First-principles data

We ran r²SCAN+rVV10 on amorphous aluminum lanthanum hafnium silicon oxynitride (La/(Al+La+Hf+Si) = 0.27, Hf/(Al+La+Hf+Si) = 0.07, Si/(Al+La+Hf+Si) = 0.07, N/(N+O) = 0.33) (remark: a learned potential made the glass) and found that its density is 4.753 g/cm^3, its modulus of elasticity in tension is 122.862 GPa, its average cation coordination number is 4.969, its bond length (mean) is 2.114 Å and its ΔEf is -2.714 eV atom⁻¹.

We ran r²SCAN+rVV10 on amorphous silicon aluminum oxynitride (Al/(Si+Al) = 0.07, N/(N+O) = 0.91) (remark: a learned potential made the glass) and found that its density is 3.02 g/cm^3.

When amorphous Hf0.76Y0.18Si0.06O1.91 is calculated with r²SCAN+rVV10 (remark: a learned potential made the glass), the density is 8.423 g/cm^3, the modulus of elasticity in tension is 144.828 GPa, the average cation coordination number is 6.299, the bond length (mean) is 2.126 Å and the ΔEf is -3.721 eV atom⁻¹.

When amorphous Sb0.24Te0.39Se0.37 is calculated with r²SCAN+rVV10 (remark: a learned potential made the glass), the density is 5.46 g/cm^3.

When amorphous Al58Si30Hf12 oxide is calculated with r²SCAN+rVV10 (remark: a learned potential made the glass), the density is 3.728 g/cm^3, the modulus of elasticity in tension is 123.131 GPa, the average cation coordination number is 4.571, the bond length (mean) is 1.812 Å and the ΔEf is -3.177 eV atom⁻¹.

When amorphous In0.11Sn0.07S0.82 is calculated with r²SCAN+rVV10 (remark: a learned potential made the glass), the density is 3.06 g/cm^3.

We ran r²SCAN+rVV10 on amorphous Al0.37Si0.37Hf0.26O1.81 (remark: a learned potential made the glass) and found that its density is 4.545 g/cm^3, its modulus of elasticity in tension is 109.540 GPa, its average cation coordination number is 4.744, its bond length (mean) is 1.847 Å and its ΔEf is -3.220 eV atom⁻¹.

When amorphous silicon yttrium oxynitride (Y/(Si+Y) = 0.06, N/(N+O) = 0.78) is calculated with r²SCAN+rVV10 (remark: a learned potential made the glass), the density is 3.122 g/cm^3, the modulus of elasticity in tension is 215.808 GPa, the average cation coordination number is 4.130, the bond length (mean) is 1.788 Å and the ΔEf is -1.487 eV atom⁻¹.

We ran r²SCAN+rVV10 on amorphous Ga0.77Al0.23O1.5 (remark: a learned potential made the glass) and found that its density is 4.889 g/cm^3, its modulus of elasticity in tension is 134.307 GPa, its average cation coordination number is 4.654, its bond length (mean) is 1.877 Å and its ΔEf is -2.286 eV atom⁻¹.

We ran r²SCAN+rVV10 on amorphous silicon aluminum oxynitride (Al/(Si+Al) = 0.37, N/(N+O) = 0.37) (remark: a learned potential made the glass) and found that its density is 2.93 g/cm^3.

When amorphous silicon tantalum titanium oxynitride (Ta/(Si+Ta+Ti) = 0.19, Ti/(Si+Ta+Ti) = 0.1, N/(N+O) = 0.39) is calculated with a learned potential, the density is 3.837 g/cm^3, the number of atoms per unit volume is 74.160 atoms/nm³ and the average cation coordination number is 4.260.

When amorphous silicon barium zirconium oxynitride (Ba/(Si+Ba+Zr) = 0.23, Zr/(Si+Ba+Zr) = 0.23, N/(N+O) = 0.4) is calculated with r²SCAN+rVV10 (remark: a learned potential made the glass), the density is 4.164 g/cm^3, the modulus of elasticity in tension is 99.102 GPa, the average cation coordination number is 5.283, the bond length (mean) is 2.206 Å and the ΔEf is -2.423 eV atom⁻¹.

When amorphous In0.85Sn0.1Ga0.05Ox is calculated with r²SCAN+rVV10 (remark: a learned potential made the glass), the density is 6.836 g/cm^3, the modulus of elasticity in tension is 112.541 GPa, the average cation coordination number is 5.683, the bond length (mean) is 2.143 Å and the ΔEf is -1.790 eV atom⁻¹.

We ran r²SCAN+rVV10 on amorphous Ta59Y22Al19 oxide (remark: a learned potential made the glass) and found that its density is 6.72 g/cm^3.